Computed values

reaction cyclo[C(CH(CH3)2)CHCH2C(CH3)CHCH]* → cymene* + H* on Ru(10-11), cymene: p-cymene; harmonic transition-state theory on RPBE//rev-vdW-DF2 (remark: the saddle is mainly another motion than the bond's breaking); log10 of the forward rate constant in s⁻¹ (200 °C): 9.5; log10 of the forward rate constant in s⁻¹ (300 °C): 10.1; log10 of the forward rate constant in s⁻¹ (400 °C): 10.6; log10 of the backward rate constant in s⁻¹ (300 °C, per site at unit coverages): 2.2